Calculated properties

Calculations on O6 Te1 W1 (P4mm) with PBEsol yield a volume per atom of 13.6 Å³ per atom.
Calculations on Fe13 Sn3 (Pm-3m) with PBEsol yield a volume per atom of 12.5 Å³ per atom.
With r²SCAN, we obtain for Ag1 As1 Pb1 (P42/mmc) a volume per atom of 28.5 Å³ per atom.
Calculations on Mg2 O3 Zn1 (P-3m1) (+2.4% (0001) biaxial strain) with LDA yield a volume per atom of 9.5 Å³ per atom.